Computed values

C on O's site in MgAl2O4 spinel (Fd-3m) was studied in G0W0 from r2SCAN + r2SCAN relaxation energies (remark: an unsure finite-size correction; the host's gap may be too narrow; not converged with the cell's size; not checked against measurements), where its transition level above valence band (+4/+3) equals 2.83 eV.
Within r2SCAN-D4//PBE0-D3(BJ), the gas-phase reaction BH2(OSiMe3) → BH + SiMe3(OH) (remark: not checked against measurements; the program warned about an electronic state) is found to have a reaction enthalpy at 298 K of 512.8 kJ/mol.
A Ga atom (bonded to 5 O; 3.78 Å from the defect) at interstitial H (charge +1; as a hydroxyl; nearest metals Ga at 2.4 Å, In at 2.6 Å, Zn at 2.8 Å, Ga at 3.2 Å and Zn at 3.3 Å) in a-InGaZnO4 at a low density of 4.75 g/cm³ was studied in HSE06 on r2SCAN geometries (remark: such values missed their lab check; a learned potential made the glass), where its quadrupole coupling C_Q of ⁷¹Ga equals -7.5 MHz.
The reaction N-H* + HfCl4 → N-HfCl3* + HCl at a full inhibitor layer of HCOOH (bound by HCOOH + NH2* → CHO2* + NH3; 4.3 per nm²) on a-Si3N4 slab terminated by NH2 (4.3 nm⁻²) and NH (4.3 nm⁻²) (simulation cell cross-section 1.16 nm²) was studied in r2SCAN+rVV10 (remark: one patch of a glass that a learned potential made; the slab has a lower form), where its reacting H-Cl distance at the transition state equals 1.40 Å, its reacting Hf-N distance at the transition state equals 2.06 Å, its reacting N-H distance at the transition state equals 1.62 Å and its reacting Hf-Cl distance at the transition state equals 2.79 Å.
Within PBEsol on r2SCAN+rVV10 geometries, anatase-type TiO2 with Zr occupying 1 of the Ti sites in 8 formula units ((001) film at +2% biaxial strain, space group P2, the ideal anatase cell's axes a ≤ b) (remark: this method missed its lab check) is found to have an optical permittivity along a of 6.40, an optical permittivity along b of 6.40 and an optical permittivity along c of 6.02.
The reaction O-AlBr2* + H → O-AlBr* + HBr (ligand's removal by a hydrogen atom; following O-H* + AlBr3 → O-AlBr2* + HBr; the grafted Al is bonded to one O and one OH of the surface) on α-cristobalite SiO2(101) with a single-silanol density of 4.9 nm⁻² (slab area 1.63 nm² per cell) was studied in r2SCAN+rVV10 (remark: charges from the smooth valence density), where its Bader charge of the reacting Al atom at the transition state equals 1.95 e, its Bader charge of the reacting Br atom at the transition state equals -0.32 e and its Bader charge of the reacting H atom at the transition state equals 0.07 e.
CH2OH(ads) → CH2(ads) + OH(ads) on RuAl(100) with Al termination was studied in r2SCAN+rVV10//rev-vdW-DF2 (remark: not checked against measurements), where its reaction energy (each species adsorbed separately) equals -0.68 eV.
A free-standing 0.75 nm thick (110) film of CoSi2 (Fm-3m) (4 atomic layers, with 5 F atoms/nm² adsorbed in an ordered layer on the top face, 300 K, current along [1-10]) was studied in PBEsol on rescaled r2SCAN geometries (remark: not checked against measurements), where its ballistic conductance per width (Fermi level shifted by -0.2 eV) equals 5.49 G₀/nm, its ballistic conductance per width (Fermi level shifted by -0.1 eV) equals 5.12 G₀/nm, its ballistic conductance per width (Fermi level shifted by +0.1 eV) equals 5.68 G₀/nm and its ballistic conductance per width (Fermi level shifted by +0.2 eV) equals 5.30 G₀/nm.
Within RPBE, V_Ru at the Al-terminated (101) surface of Os2Al3-type Ru2Al3 (unreconstructed, termination with the lowest surface energy) (remark: not checked against measurements; its lowest form is Al vacancy plus Al on Ru's site; this ideal face wouldn't be stable in equilibrium; uses lower magnetic states in which it wasn't relaxed) is found to have an effective formation energy (against the bulk, stoichiometric crystal at 300 °C) of 0.99 eV.
Within CCSD(T)//ωB97X-D3(BJ), the reaction CH2ClI(g) + e⁻ → CH2I⁻(g) + Cl(g) (remark: not checked against measurements) is found to have a thermochemical threshold energy at 0 K of 2.19 eV.
the Ge(NH2)3⁻ + NH2 channel of dissociative attachment to Ge(NH2)4 in the gas phase was studied in PBE0-D3(BJ)//ωB97X-D3(BJ) (remark: not checked against measurements), where its thermochemical threshold energy at 0 K equals 2.23 eV.
A vacancy of Si next to interstitial H in 4H-SiC (P63mc) (4H polytype, charge -2, spin 1/2, on the quasi-cubic site of Si, about C1 symmetry, nucleus: C with 4 Si at 1.87 to 1.90 Å, 2.91 Å from the atom with the most spin) was studied in PBEsol on HSE06 geometries, where its isotropic ¹³C hyperfine coupling a equals 11.9 MHz, its axial ¹³C hyperfine coupling b (A∥ = a + 2b) equals 4.26 MHz and its net spin on the atom (in its Voronoi cell) equals 0.039 electrons.
a single gas-phase pair of neutral Cl and Zn atoms (lowest-energy state found, separate α and β spatial orbitals) was studied in scalar-relativistic r2SCAN, where its expectation value of S² (0.5 Å apart) equals 0.76, its expectation value of S² (0.6 Å apart) equals 0.75, its expectation value of S² (0.7 Å apart) equals 0.75, its expectation value of S² (0.8 Å apart) equals 0.75, its expectation value of S² (0.9 Å apart) equals 0.75 and its expectation value of S² (1 Å apart) equals 0.75.
Within ωB97M-V//ωB97X-D3(BJ), gaseous Se(vinyl)⁺ (singlet, rearranged, cation of: vinylselenium) (remark: a ground state's spin is unsure) is found to have an electronic energy of the triplet relative to the singlet of 0.12 eV.
An O atom (bonded to 3 In and 1 Zn; to 3 In and 2 Zn without the defect; 2.68 Å from the defect) at an O vacancy holding two H (charge +2; as one H on metal and a hydroxyl; the missing O was bonded to 3 In and 1 Zn; nearest metals Zn at 2.1 Å, In at 2.1 Å, In at 2.2 Å, In at 2.7 Å and Zn at 2.8 Å) in amorphous In-Zn-O with In:Zn = 1:3 was studied in r2SCAN (remark: such values missed their lab check; a learned potential made the glass), where its quadrupole coupling C_Q of ¹⁷O equals 5.58 MHz and its field-gradient asymmetry η equals 0.59.
Within r2SCAN, gadolinium and niobium co-doped HfO2, antipolar orthorhombic phase (Pbca), at 3.12% and 3.12% of cation sites, respectively (fully relaxed, single Hf30GdNbO64 SQS) (remark: not checked against measurements) is found to have a shortest edge of the pseudocubic cell of 5.015 Å, a middle edge of the pseudocubic cell of 5.071 Å and a longest edge of the pseudocubic cell of 5.236 Å.
Within scalar-relativistic r2SCAN, a single gas-phase pair of neutral Cu and Bi atoms (lowest-energy state found, separate α and β spatial orbitals) is found to have a net number of unpaired spins (1.6 Å apart) of 2, a net number of unpaired spins (1.8 Å apart) of 2, a net number of unpaired spins (2 Å apart) of 2 and a net number of unpaired spins (2.2 Å apart) of 2.
Within LDA, La-doped m-Hf0.5Zr0.5O2 (P21/c), 6.25 cat% La, with 1.56% compensating O vacancies (polar-phase (001) in-plane lattice, ε_∥ = 0%, this phase in its lowest-energy epitaxial orientation, single quasirandom Hf15Zr15La2O63 supercell) (remark: not checked against measurements) is found to have an energy relative to the polar Pca21 film of -12.6 meV per formula unit.
Within B2GP-PLYP-D3(BJ)//ωB97X-D3(BJ), the formation of the FeF(CO)3⁺/F⁻ ion pair in electron collisions with free FeF2(CO)3 molecules (remark: not checked against measurements) is found to have a thermochemical threshold energy at 0 K of 8.15 eV.
Within r2SCAN+rVV10, one Kr atom in vitreous AlN (guest in the most stable position of one cell, its centre 1.98 Å from the nearest atom of the empty glass, nearest guest–host pair Kr–N at 2.63 Å) (remark: not checked against measurements; a learned potential made the glass; bonds of the glass change) is found to have a solution energy (from the free gas, negative if bound) of 3.23 eV and a zero-point correction to the solution energy of 0.03 eV.
Within LDA, wurtzite-type AlN with lanthanum on 8.33% of the cation sites, segregated to every second (0001) plane (unstrained Al44La4N48 supercell) (remark: the same calculation in r2SCAN+rVV10 missed its lab check) is found to have an electromechanical coupling kt² of 5.6 %.
Within LAK on r2SCAN geometries, a Zn atom (bonded to 4 O at 1.92 to 2.01 Å) in a-InGaZnO (In:Ga:Zn = 5:1:6) (quenched, defect-free, sample ID 3) (remark: such values missed their lab check; a learned potential made the glass) is found to have a quadrupole coupling C_Q of ⁶⁷Zn of 17.1 MHz.
CCHCHCHC* → CCHCCHC* + H* on Co(0001) was studied in harmonic transition-state theory on optB88-vdW//rev-vdW-DF2 (remark: the same calculation in rev-vdW-DF2 missed its lab check on barriers), where its log10 of the forward rate constant in s⁻¹ (200 °C) equals 1.5, its log10 of the forward rate constant in s⁻¹ (300 °C) equals 3.5, its log10 of the forward rate constant in s⁻¹ (400 °C) equals 4.8 and its log10 of the backward rate constant in s⁻¹ (300 °C, per site at unit coverages) equals 8.7.
An ordered monolayer of the alkyne C20H38 (Si-H* + R-C≡CH → Si-CH=CHR*, R = octadecyl) on Si(111), with one H on each top Si atom (3.91 molecules per nm², 2 per cell) was studied in rev-vdW-DF2 (remark: this kind of calculation missed its lab check), where its monolayer thickness (from the uncoated surface's top atom to the molecules', not counting H) equals 18.4 Å.
Within rev-vdW-DF2, substitutional Sb on the Ni site 0.7 Å below the Ni-terminated δ-Ni2Si(100) surface (Sb relaxes to an off-site position, axes chosen so that b < a < c) (remark: this method missed its lab check on pure metals; reference state: a host atom moved far off its site; reference state: metastable, as a structure with a displaced host atom lies lower) is found to have a segregation energy (from the like site 3.8 Å deep, negative if this site is favored) of -3.17 eV.
Within ωB97M-V//ωB97X-D3(BJ), the gas-phase dissociative ionization e⁻ + Rh(NH2)(chd) → Rh(chd)⁺ + NH2 + 2 e⁻ (chd: 1,3-cyclohexadiene) (remark: not checked against measurements) is found to have a thermochemical threshold energy at 0 K of 9.22 eV.
H interstitial in an amorphous In-Zn mixed oxide (In:Zn = 2:1 by moles of metal) (168-atom model no. 6) was studied in r2SCAN (remark: a learned potential made the glass; not checked against measurements; the RPA puts such levels lower in energy; the trap may ionise in a larger cell), where its transition level below conduction band (+1/-1, between each charge's most stable site) equals -1.05 eV.
H interstitial at the As-core 90° Shockley partial dislocation in gallium monoarsenide (F-43m) (Burgers vector 1/6⟨112⟩, line along ⟨110⟩, glide plane (111), core structure: glide set, with the double-period reconstruction, one defect per 16.0 Å of line) was studied in r2SCAN, where its distance from H to its nearest atom (in the bulk, charge +1) equals 1.54 Å and its Löwdin charge of H (in the bulk, charge +1) equals -0.03 e.
Within RPBE on r2SCAN geometries, Ir on Ni's site in amorphous Ni60Nb40 (mean over sites) (remark: not checked against measurements; a learned potential made the glass; only 2 sites gave a value) is found to have a substitution energy (against bulk Ir and bulk Ni) of -0.42 eV.
A surface Hf atom (bonded to 6 O, and to Cl of the adsorbate; 1.6 Å below the adsorbate-free surface's top heavy atom; one of 2 alike) beside the adsorbed product of the step O-H* + TaCl5 → O-TaCl4* + HCl on hydroxylated m-HfO2(-111) slab with 2.3 singly coordinated and 2.3 bridge-bonded OH groups per nm² of surface (coverage 0.76 × 10¹⁴ cm⁻²) was studied in r2SCAN ΔSCF on r2SCAN+rVV10 geometries (remark: its lab check passed, but had no case like this; the product may have lower forms; less sure for a transition metal in a compound), where its core-level Hf 4f7/2 binding-energy shift (relative to the substrate's own line) equals 0.23 eV, its initial-state part of the Hf 4f7/2 shift (relative to the substrate's own line) equals 0.18 eV and its final-state (screening) part of the Hf 4f7/2 shift (relative to the substrate's own line) equals 0.05 eV.
Y_ad on free-standing ML h-BN was studied in HSE06 (remark: such sites, shapes and spins missed their lab check), where its net spin moment (charge 0) equals 1 μB, its distance from the Y atom to its nearest neighbour, B (charge 0) equals 2.64 Å, its Bader charge of the Y atom (charge 0) equals 0.36 e, its net spin moment (charge -1) equals 2 μB, its distance from the Y atom to its nearest neighbour, N (charge -1) equals 2.50 Å and its Bader charge of the Y atom (charge -1) equals 0.11 e.
Within HSE06 on r2SCAN geometries, an O atom (bonded to 3 In and 1 Zn; 2.61 Å from the defect) at an O vacancy holding one H (charge +1; as H on metal; the missing O was bonded to 4 In; nearest metals In at 2.2 Å, In at 2.3 Å, In at 2.5 Å, In at 2.7 Å and Zn at 2.9 Å) in amorphous In-Zn-O with In:Zn = 5:1 (remark: such values missed their lab check; a learned potential made the glass) is found to have a quadrupole coupling C_Q of ¹⁷O of -1.57 MHz.